Calculated properties

amorphous hydrogenated silicon with 10 at.% hydrogen content (simulated as H₁₂Si₁₀₈), reaction Si-H + H2 → Si-H + H2 of one molecule with one Si-H bond, at one 1.5 Å bond picked for a low transition state, with the attacked Si bonded to 1 H and 3 Si, and the leaving H to 1 Si by r2SCAN+rVV10 (remark: a learned potential made the glass; some cells of the glass have a lower form) -> ZPE(pre-reaction complex) − ZPE(free molecule) − ZPE(empty glass) 0.11 eV
OH⁻ + NiF fragmentation channel of gas-phase NiF(OH)⁻ by ωB97M-V//ωB97X-D3(BJ) (remark: not checked against measurements) -> energy of dissociation at 0 K 4.22 eV
orthorhombic zirconium disilicide (131) (space group No. 63), outer planes as cut: Si/Zr/Si2/ZrSi at depths of 0.0/0.1/0.2/0.4 Å, axes: 3.7 × 14.8 × 3.7 Å by r2SCAN+rVV10//rev-vdW-DF2 (remark: not checked against measurements) -> E_surf 1.83 J/m^2
the aqueous equilibrium [P(OH)4]⁺ ⇌ [PO(OH)3] + H⁺ by LC-ωPBE-D3(BJ)/SMD//B3LYP-D4 with no outer waters and a literature proton hydration energy (remark: the same calculation in ωB97M-V/SMD missed its lab check; the method's mean absolute error on like measurements is 4.1 log units) -> −log Ka at 25 °C -9.7
low-density a-InGaZnO₄ (ρ = 5.24 g/cm³), Ga atom (bonded to 4 O; 3.35 Å from the defect) at interstitial H (charge -1; as H on metal; nearest metals Zn at 1.7 Å, Zn at 1.8 Å, Ga at 3.3 Å, In at 3.5 Å and In at 3.6 Å) by DFT (r2SCAN) (remark: such values missed their lab check; a learned potential made the glass; usually not the lowest form at this charge; includes a lasting rearrangement of the glass; the sign means little, as η is near 1) -> C_Q (e²qQ/h) of ⁷¹Ga 14.4 MHz, EFG tensor asymmetry 0.95
sapphire (aluminium oxide), point defect C_Al, charge 0, spin 1/2, about C3 symmetry, nucleus: Al with 6 O at 1.76 to 2.19 Å, 2.95 Å from the atom with the most spin, mean of 3 alike by hybrid DFT (HSE06) (remark: the isotropic part lacks core polarization) -> isotropic ²⁷Al HFCC 8.40 MHz, axial part b of the aluminum-27 hyperfine interaction (A∥ = A_iso + 2b) 1.21 MHz
metal-ferroelectric-metal stack of (001)-oriented P4mm PbTiO₃ and Pt(001) electrodes at zero bias, 17 cation planes thick, ending in TiO2, at -3% biaxial strain, fcc Pt strained to fit the film, abrupt single-domain model, at the interface that the polarization points toward by r2SCAN+rVV10 (remark: not checked against measurements) -> surface density of contacts between the film's Ti and the electrode's Pt 28.3 per nm², min. contact length (film Ti to electrode Pt) 2.89 angstrom, average contact length d_avg from titanium in the film to platinum in the electrode 2.89 angstrom
RhCl(CO) adsorbed on the Rh(111) surface precovered with 3.0 × 10^14 Cl atoms/cm², slab cell with a surface area of 1.01 nm² by rev-vdW-DF2 -> shortest Rh_ads–Rh_surf distance 2.52 angstrom, smallest bond length between C of the adsorbate and Rh of the surface 2.01 angstrom, smallest bond length between Cl of the adsorbate and Rh of the surface 2.45 angstrom, Rh-C bond length of the adsorbed species 1.96 angstrom, C-O bond length of the adsorbed species 1.18 angstrom, Rh-Cl bond length of the adsorbed species 2.35 angstrom
gaseous Ta(NtBu)H⁻, anion of: (tert-butylimido)hydridotantalum by ωB97M-V//ωB97X-D3(BJ) -> spin degeneracy of the electronic ground state 2
Co grown pseudomorphically on Al(100), 3 atomic layers by r2SCAN+rVV10 -> workfunction 4.09 eV, closest film–substrate contact to Al, first film layer 2.47 angstrom, top-layer spin magnetic moment per atom (Hirshfeld, absolute value) 2.04 Bohr magnetons, top-layer d-band center, εd − EF -1.84 eV
the gas-phase dissociative electron attachment e⁻ + MoCl4(OtBu) → MoCl4 + OtBu⁻ by B2GP-PLYP-D3(BJ)//ωB97X-D3(BJ) (remark: not checked against measurements) -> Eth (thermochemical, 0 K) 1.00 eV
amorphous In-Ga oxide (In:Ga = 1:5), O atom (bonded to 2 Ga at 1.79 to 1.81 Å), defect-free, quenched sample 1 by r2SCAN with semicore states (remark: such values missed their lab check; a learned potential made the glass) -> C_Q(¹⁷O) 5.27 MHz
disilicon dinitride oxide, recoiling O atom, single 10.9 eV recoil event, 200-atom sinoite supercell with a > b > c at 0 K, struck atom 2-fold coordinated by Si, momentum along [-0.25 0.08 -1], at 75° to the direction of a bonded atom, initial line of flight passing 0.5 Å from the Si atom 4.8 Å ahead by DFT (r2SCAN) (remark: not checked against measurements) -> maximum potential energy along the trajectory relative to the perfect crystal 9.38 eV
freestanding GaN thin film with (112̄0) orientation and 10 cation layers derived from the wurtzite structure (P63mc), surface loading of 3 H₂O for every 29 Å² of each face by r2SCAN+rVV10 (remark: not checked against measurements; some molecules are loosely bound and turn easily; sensitive to the arrangement of H; the k-mesh can miss a band edge) -> electron affinity (EA) from the bulk conduction band minimum, higher-vacuum-level face 3.59 eV, depth of the bulk conduction band minimum below vacuum on the lower-vacuum-level side 3.49 eV
Si(001)-(2×1) slab with the remaining surface sites passivated by hydrogen, band of the Ge-H stretch of GeH bonded to Ge and two Si (one mode per cell) at the reacting site after the step NH3(g) → NH2* + H* (at the two atoms of one dimer (bare Ge and bare Ge)), 2.4 nm² per periodic cell by rev-vdW-DF2 (remark: the product may have lower forms) -> harmonic vibrational wavenumber ν̃ 1985 1/cm
interstitial H at the coincidence interface of C54 TiSi2(001) with Ta-terminated WC-type TaN(0001), most stable site, one solute atom per 1.38 nm², matched at 7:19 surface cells, rotated by 4.2°, TaN strained by -1.2% and -1.8%, with a the shortest axis and c the longest by DFT (r2SCAN) (remark: an idealized interface, with no sites tried inside the TaN; the host has moments that may be an artifact) -> nearest Ta neighbour distance from the H solute 1.92 angstrom, nearest Ti neighbour distance from the H solute 1.94 angstrom, nearest Si neighbour distance from the H solute 2.43 angstrom, Bader charge of solute H -0.67 e, atomic volume of the H solute (Voronoi) 9.6 Å³
gaseous SiF3I, name: trifluoroiodosilane by ωB97X-D3(BJ) -> zero-point energy EZP 0.284 eV, lowest harmonic vibrational frequency 178 1/cm, highest ν_harm 994 1/cm
β-Si₃N₄(0001) with 6.0 NH₂/nm² and 6.0 NH/nm², band of the N-H stretch of weakly hydrogen-bonded NH bonded to two Si (9 modes per cell), 1.5 nm² per periodic cell by DFT-PBEsol (remark: such values missed their lab check in r2SCAN+rVV10) -> ω_harm (intensity-weighted mean) 3162 1/cm
bare InP(110), surface P atom (bonded to 3 In, and to Mo of the adsorbate; 0.4 Å below the adsorbate-free surface's top heavy atom) beside the adsorbed product of the step MoO2Cl2 → MoO2Cl* + Cl*, coverage 0.68 per nm² by HSE06 ΔSCF on r2SCAN+rVV10 geometries (remark: its lab check passed, but had no case like this; the product may have lower forms) -> phosphorus 2p3/2 ionisation energy referred to the adsorbate-free surface's vacuum level after calibration against a single measured line 134.07 eV, ΔBE(P 2p3/2) vs. the substrate peak 0.72 eV
bare W(110), tetrakis(dimethylamido)hafnium adsorbed on a full inhibitor layer of (dimethylamino)trimethylsilane (bound by SiMe3(NMe2) → SiC5H14N* + ½ H2; 2.0 per nm²), less one molecule per cell,, 1.48 nm² cell, gas at 10 Pa by transition-state theory on r2SCAN+rVV10 (remark: not checked against measurements; with estimated vibrations) -> log10 of the equilibrium fractional coverage of the molecular (non-dissociated) precursor state at 250 °C, ignoring its reactions 0.0
the Al adatom on Al-terminated D022 Al3V(101), ideal cut, lowest-energy termination by PBEsol + transition-state theory with r2SCAN vibrations (remark: the same calculation in r2SCAN missed its lab check on pure metals' adatoms; this ideal face wouldn't be stable in equilibrium) -> log10 of the in-plane defect diffusivity perpendicular to [010] in cm²/s at 300 °C -11.2
4H-carborundum (space group No. 186), point defect As_C, 4H, hex. C site, net charge +1, 1E+20 defects/cc, excl. free-carrier scattering, orientation avg. by PBEsol (partly with r2SCAN force constants) + T-matrix and Boltzmann transport (remark: the same calculation in r2SCAN missed its lab check on dopants that give free carriers) -> lattice thermal conductivity at room temperature with defect scattering from the mass difference only 189 W/m-K
the gas-phase silylation TiBr4 + SiH4 → Ti(SiH3)Br3 + HBr by transition-state theory with Eckart tunneling on ωB97M-V//ωB97X-D3(BJ) (remark: not checked against measurements) -> high-pressure-limit log₁₀(reaction efficiency per collision) at 100 °C -29.7, high-pressure-limit log₁₀(reaction efficiency per collision) at 200 °C -24.0, high-pressure-limit log₁₀(reaction efficiency per collision) at 300 °C -20.2, high-pressure-limit log₁₀(reaction efficiency per collision) at 400 °C -17.6
P substituting for one Mo atom 0.7 Å beneath the stepped Mo(321) surface by rev-vdW-DF2 (remark: this method missed its lab check on pure metals) -> substitution energy of P for Mo (P referenced to gas-phase PH₃ minus 3/2 H₂, Mo to solid Mo) -1.96 eV, energy of the impurity at this site relative to the same kind of site 4.0 Å deep (negative means more stable here) -1.79 eV
amorphous Al₂SiO₅ network, reaction Si-O + NH3 → Si-NH2 + H-O of one molecule with one Si-O bond, at a single typical bond 1.57 Å long, where the attacked silicon has 4 Si–O bonds and the leaving oxygen has 1 O–Si and 1 O–Al bonds 162° apart by transition-state theory on r2SCAN+rVV10 (remark: not checked against measurements; a learned potential made the glass; other bonds change too; includes the molecule's move from another atom, where it may react more easily; the attacked bond doesn't fully break; no tunnelling or back reaction) -> lg A at 25 °C (prefactor A in s⁻¹, incl. ZPVE contribution) 14.2, lg A at 400 °C (prefactor A in s⁻¹, incl. ZPVE contribution) 13.4, lg A at 900 °C (prefactor A in s⁻¹, incl. ZPVE contribution) 13.1
tetragonal YC2 (space group I4/mmm), r2SCAN structure by r2SCAN + Boltzmann transport with a constant mean free path (remark: not checked against measurements) -> transverse orbital magnetoresistance Δρ/ρ at Bλ = 100 T nm (averaged over three axes) 0.89 %, transverse orbital magnetoresistance Δρ/ρ at Bλ = 1000 T nm (averaged over three axes) 15 %, relative resistivity change from orbital motion in a longitudinal magnetic field, averaged over three axes at Bℓ = 100 T nm 0.16 %, relative resistivity change from orbital motion in a longitudinal magnetic field, averaged over three axes at Bℓ = 1000 T nm 3.5 %
O vacancy with extra H and F, near the a-Al₂O₃/a-InGaZnO₄ interface, in the amorphous Al₂O₃, 1.2 Å away from interface 1 by DFT (r2SCAN) (remark: one site in one model; this method missed its lab check) -> bond length O-H (q = +2) 0.991 angstrom, harmonic O–H stretching wavenumber in charge state +2 3226 1/cm, anharmonically corrected O-H stretching frequency, q = +2 2927 1/cm, harmonic vibrational frequency of the O-D stretch, charge +2 2349 1/cm, anharmonic O-D stretch wavenumber at charge state +2 2191 1/cm
wurtzite Al0.67Sc0.33N with La on 16.7% of the cation sites, (0001) film at +3% biaxial strain, one quasi-random Al24Sc16La8N48 cell by DFT (r2SCAN) (remark: the same calculation in r2SCAN+rVV10 missed its lab check) -> thickness-extensional coupling factor squared, k_t² 18.9 %
additional Cl atom in a-Ti₃₅Si₂₂N₄₃, in one cell, at the highest saddle of the easiest endless path, with nearby atoms Ti 2.28, Si 2.48, Ti 2.53, N 2.55, N 2.60, Ti 2.63, Ti 2.68 Å away by DFT (r2SCAN) (remark: a learned potential made the glass; no mode is imaginary here, as the unstable one also moves the host) -> lowest of the three Cl vibrational frequencies with host atoms fixed 219 1/cm, ν2 of Cl (fixed host, ν1 ≤ ν2 ≤ ν3) 242 1/cm, chlorine vibrational wavenumber in the fixed host (highest of three modes) 353 1/cm
wurtzite ZnO co-doped with Li (25% of cation sites) and B (25% of cation sites), cell and ions relaxed to zero stress, single Zn₂₄Li₁₂B₁₂O₄₈ SQS cell by r2SCAN+rVV10 -> mean in-plane Born effective charge of Zn (plane normal to c) 2.00 e, mean transverse (Born) effective charge Z*T of Zn for displacement and polarization along c 2.09 e, mean in-plane Born effective charge of Li (plane normal to c) 1.05 e, mean transverse (Born) effective charge Z*T of Li for displacement and polarization along c 1.07 e, mean in-plane Born effective charge of B (plane normal to c) 2.37 e, mean transverse (Born) effective charge Z*T of B for displacement and polarization along c 2.19 e
pristine Co(0001) surface, reaction H2 → H* + H* (dissociative adsorption), in-plane supercell area 0.84 nm² by r2SCAN+rVV10 -> net Bader charge of the reacting Co atom at the saddle point -0.07 e
gas-phase dissociation IrMeF2⁻ → IrF2⁻ + CH3 by ωB97M-V//ωB97X-D3(BJ) (remark: not checked against measurements) -> energy of dissociation at 0 K 2.09 eV